Simulation summary

Formula; Space group; System; Method; Peak figure of merit with electrons at 900 K for the lattice scaled from 300 K
Ca₆CBi₂; #225; temperature: 300; derived from AMSET without the carriers' screening of phonons (r2SCAN's bands fitted to HSE06's, with spin-orbit coupling), and from the phonons' Boltzmann equation (r2SCAN); 1.08
LiMoO₂; #2; -; derived from AMSET without the carriers' screening of phonons (r2SCAN's bands fitted to HSE06's, with spin-orbit coupling), and from the phonons' Boltzmann equation (r2SCAN); 0.26